First-principles data

Q: What does r²SCAN give for a Zn atom (bonded to 4 O; 3.43 Å from the defect) at an O vacancy holding one H (charge +1; as H on metal; the missing O was bonded to 1 Ga and 3 Zn; nearest metals Ga at 1.9 Å, Zn at 2.1 Å, Zn at 2.7 Å, Zn at 3.3 Å and Zn at 3.4 Å) in low-density a-InGaZnO$_{4}$ (ρ = 5.53 g/cm³) (remark: not checked against measurements; a learned potential made the glass; without the cell's charged background, about 0.2 eV higher per unit of positive charge; with the core hole its sign may differ)?
A: The initial-state Zn 1s binding-energy shift (relative to its element's mean in the defect-free film) is -0.06 eV and the initial-state Zn 1s binding-energy shift (relative to the same atom without the defect) is -0.03 eV.